{"formula": "Zn₂Pd₂Ca", "sg": "#127", "case": "platinum at the palladium position, 1 in every 12 substituted", "xc": "DFT-PBEsol", "substitutional energy [eV]": -0.34}